Simulation summary

4H-silicon carbide (P6₃mc), iridium incorporated on the silicon sublattice (Ir_Si), 4H polytype, hexagonal (h) Si site, charge +1; r2SCAN + T-matrix (remark: not checked against measurements; the defect's scattering is probably a little low; a charged defect's resonance can depend on the cell's size); frequency of the lowest phonon-scattering resonance, sharp or broad, determined from scattering phase shifts 3.4 THz